Calculated properties

r²SCAN on r²SCAN+rVV10 geometries run on adsorbate-free Mo (110) facet, surface Mo atom (bonded to 10 Mo, and to C of the adsorbate; 0.1 Å above the adsorbate-free surface's top heavy atom; one of 2 alike) beside reacted CO2 (split into O (on Mo) and CO (on Mo)), adsorption density 0.89 nm⁻² (remark: other products may be lower) finished: ground-state Bader charge of Mo = 0.29 e, final-state Bader charge of Mo, including the core-hole charge = -0.17 e, peak-to-peak variation of the initial-state molybdenum 3d5/2 shift among like atoms = 0.09 eV